Computed values

[r2SCAN meta-GGA] CdSnO3 (R32), R3 order with 75% unlike pairs: energy relative to the R-3 order with 25% unlike pairs = 45.10 meV/atom
[Hartree-Fock] NiGeO3 (#155), R32-type order, 75% pairs of dissimilar atoms (remark: doubtful: it includes the strain energy of another functional's geometry): energy relative to the R-3 order with 25% unlike pairs = 71.33 meV/atom